Calculated properties

Ga4CuY5(110) surface (#123), 4.9 Å film by GGA-PBEsol => density of states within about 0.2 eV of the Fermi level 0.886 states/eV per atom
AgPd2Sb(110) surface (#225), 11.4 Å film by r2SCAN+SOC => density of states within about 0.2 eV of the Fermi level 0.500 states/eV per atom